Calculated properties

With r2SCAN, we obtain for Li on C's site in Si2CN4 (Aea2) (remark: this charge state isn't settled) an on-site magnetic moment of Li in the +2 charge state, integrated over the PAW sphere of 0.02 Bohr magnetons and an on-site magnetic moment of Li in the 0 charge state, integrated over the PAW sphere of -0.01 Bohr magnetons.